First-principles data

## trigonal WNbSSe3 (space group #156), at 8 gigapascals
GFN1-xTB (tight binding) results
lowest Γ-point phonon frequency excluding acoustic modes (imaginary reported as negative): 42.69 cm⁻¹

## monoclinic VCdCaO4 (space group #8)
PET-OMat-S (machine-learned potential) results
lowest Γ-point phonon frequency excluding acoustic modes (imaginary reported as negative): 54.85 cm⁻¹

## Hf2TaMoS4Se4 (space group C2/m)
r²SCAN+D3(BJ) results
remark: not the ground state
lowest Γ-point phonon frequency excluding acoustic modes (imaginary reported as negative): -68.41 cm⁻¹

## rhombohedral RhNaSe2 (space group #166)
MACE-MPA-0 (machine-learned potential) results
lowest Γ-point phonon frequency excluding acoustic modes (imaginary reported as negative): 105.7 cm⁻¹

## Mn2Cd2SSe3 (space group R3m)
SevenNet-l3i5 (machine-learned potential) results
remark: not the ground state
lowest Γ-point phonon frequency excluding acoustic modes (imaginary reported as negative): 37.30 cm⁻¹

## Al4As3Bi (space group Amm2), on the lattice of Ga4As3Bi
PET-OMAD-S (machine-learned potential) results
lowest Γ-point phonon frequency excluding acoustic modes (imaginary reported as negative): 33.45 cm⁻¹

## Ga2CS (space group I-42d), -3.6% biaxial strain in the (100) plane
PBEsol results
lowest Γ-point phonon frequency excluding acoustic modes (imaginary reported as negative): 110.3 cm⁻¹
relative permittivity ε_r (electronic contribution, averaged over directions): 7.941
orientationally averaged refractive index in the long-wavelength limit: 2.818

## rhombohedral BiScCd2O6 (space group #146)
PBE0+SOC results
lowest Γ-point phonon frequency excluding acoustic modes (imaginary reported as negative): 91.55 cm⁻¹